Calculated properties

## Ni(111) surface step EtC₅H₄(a) + O(a) → cyclo[C(CHCH3)CHCHCHCH](a) + OH(a)
rev-vdW-DF2 results
remark: this method missed its lab check; the barrier may be too low, as DFT didn't follow the whole path
activation energy relative to the separately adsorbed reactants: 0.98 eV